| compound | space group | system | method | remark | CQ(²⁵Mg) [MHz] | spin-up minus spin-down electron count in the atom's Voronoi cell [electrons] |
|---|---|---|---|---|---|---|
| MgO | Fm-3m | Ga on Mg's site next to Ga on Mg's site, charge -1, spin 1/2, about C2h symmetry, nucleus: Mg with 6 O at 2.01 to 2.12 Å, 4.24 Å from the atom with the most spin, mean of 4 alike | DD-PBE0 on HSE06 geometries | this charge is never the stable one | -4.47 | 0.004 |